Simulation summary

OFR2 predicts that triclinic MgP₄O₈ (P1̄, No. 2) has a hole eff. mass (directional harmonic avg.) of 1.822 m_0.
r2SCAN+D3(BJ)-ATM predicts that tetragonal Cd₅SSe₄ (I4̄m2, No. 119) has a hole eff. mass (directional harmonic avg.) of 0.257 m_0.
PBEsol gives trigonal Ga₄NP₂Sb (P3m1, No. 156) (remark: without LO-TO splitting) a maximum zone-center phonon frequency (no LO-TO splitting) of 588 cm⁻¹.
r2SCAN gives orthorhombic Sn₃Ge₂ (Imm2, No. 44) (at a pressure of 1 GPa) a mean atomic volume of 29.6 Å3/atom.
r2SCAN gives Ca2MgS3 (P-3m1) a mean atomic volume of 21.2 Å3/atom.
PBEsol+D4+SOC predicts that FrCs3Br4 (Cmmm) has a mean atomic volume of 45.9 Å3/atom.
PBEsol+D3(BJ) predicts that tetragonal AgCu₂InS₄ (I4̄2m, No. 121) (with the lattice vectors of AgCu₂GaS₄) has a D(E) averaged from about 0.2 eV below to about 0.2 eV above E_F of 0.561 states/eV per atom.
LDA gives cubic PdTl₂F₆ (Fm3̄m, No. 225) an enthalpy of formation of -1.71 eV per atom.